First-principles data

tetragonal HfRu₂Si₂ (space group I4/mmm) was studied in PET-OMAD-S (machine-learned potential), where its G_Hill equals 72.85 GPa, its polycrystalline Young's modulus (Hill) equals 194.3 GPa, its elastic constant C11 equals 289.3 GPa, its elastic constant C12 equals 133.0 GPa, its elastic constant C13 equals 151.9 GPa and its elastic constant C33 equals 299.5 GPa. Neutral Si on the Pd site (SiPd) in orthorhombic ZrPdSi (space group Pnma) (24 atoms/cell) was studied in DFT (PBEsol), where its calculated energy separation between the highest filled and lowest empty states equals 0.000 eV.